Simulation summary

| Compound | Space group | Case | Functional | Remark | Result |
|---|---|---|---|---|---|
| AlPtCoMn | F-43m, #216 | - | LDA (VWN) | - | near-Fermi-level density of states (DOS, window half-width ≈ 0.2 eV) 0.322 states/eV per atom; average vF 5.488 10⁵ m/s; spin polarization near EF 38.63 %; highest spin moment of any atom 3.280 μ_B |
| In2Ni | Fddd, #70 | (010) slab, 7.0 Å film | LDA | - | near-Fermi-level density of states (DOS, window half-width ≈ 0.2 eV) 0.586 states/eV per atom |
| Ga2BaGe2 | I4/mmm, #139 | (100) slab, 17.8 Å film | r²SCAN | - | near-Fermi-level density of states (DOS, window half-width ≈ 0.2 eV) 0.355 states/eV per atom |
| Ti4TaFe5 | P4/mmm | (110) surface, 4.2 Å film | GGA-PBEsol | - | near-Fermi-level density of states (DOS, window half-width ≈ 0.2 eV) 1.167 states/eV per atom; spin polarization near EF -25.56 %; highest spin moment of any atom 1.635 μ_B |
| AlCu5Ni2Pt2 | C2, #5 | (100) slab, 4.2 Å film | r²SCAN+rVV10 | - | near-Fermi-level density of states (DOS, window half-width ≈ 0.2 eV) 0.572 states/eV per atom |
| Rh4Cr3 | I4/mmm, #139 | (100) slab, 5.3 Å film | LDA | doubtful: the cells may differ in a second way, such as a distortion that only some of them made, so their differences needn't come from the stated change | near-Fermi-level density of states (DOS, window half-width ≈ 0.2 eV) 1.266 states/eV per atom |
| La3AuAg3 | Imm2 | - | vdW-DF-cx | - | near-Fermi-level density of states (DOS, window half-width ≈ 0.2 eV) 0.931 states/eV per atom |
| MgCa2Sr2 | I4/mmm, #139 | - | rMGGAC | - | near-Fermi-level density of states (DOS, window half-width ≈ 0.2 eV) 0.892 states/eV per atom |